DFT results

We ran r2SCAN shifted to the HSE06 gap on RbInAs2O7 (space group P-1, no. 2) and found that its RI at 589 nm (48° from the c axis) is 1.70, its refractive index n at 26° from [100] (λ = 589 nm) is 1.70 and its RI at 589 nm (44° from the c axis) is 1.71.

We ran r²SCAN on Rb2KNaH4 (space group Cmcm) and found that its formation energy is -0.21 eV atom⁻¹.